Simulation summary

Calculations on IrNaRb3O4 (C2/c, No. 15) with r²SCAN shifted to the HSE06 gap yield a theoretical onset above band gap of 0.03 eV, an onset of direct absorption at 10 per μm of 3.08 eV, a direct absorption at 589 nm of 0.00 per μm and an efficiency of an ideal solar cell 0.5 μm thick by direct absorption of 5.8 %.

Calculations on ZnRh2Si (P4/mmm, No. 123) with r2SCAN meta-GGA yield a mean Bader charge (Rh) of -0.77 e, a mean Bader charge (Zn) of 0.44 e and a mean Bader charge (Si) of 1.10 e.

With r²SCAN+rVV10, we obtain for Tl8HgO4 (C2/m) a permittivity at 633 nm (ε1) of 8.3 and a permittivity at 633 nm (ε2) of 7.8.

With r²SCAN+rVV10, we obtain for VFr2S2 (Ibam, No. 72) a sizes of spin moments (with spin-orbit coupling, V) of 2.04 μB.

With r2SCAN meta-GGA, we obtain for NbCaF7 (P21/m, No. 11) an electrons per atom (filled shells, Nb 4d) of 2.1, a band centre from the valence band top (filled shells, Nb 4d) of -3.85 eV, an electrons per atom (filled shells, F 2p) of 5.6 and a band centre from the valence band top (filled shells, F 2p) of -1.97 eV.

With r2SCAN meta-GGA, we obtain for Zn2Au4Pd3 (C2/m, No. 12) a mean Bader basin volume (Pd) of 15.7 Å³, a mean Bader basin volume (Au) of 19.1 Å³ and a mean Bader basin volume (Zn) of 11.9 Å³.

With r2SCAN meta-GGA, we obtain for ZnCuBa (C2/m, No. 12) a volume of 25.1 Å³/atom.

With r²SCAN+rVV10, we obtain for TiK2TeS2 (Cmcm, No. 63) a theoretical least direct gap with spin-orbit coupling of 0.85 eV.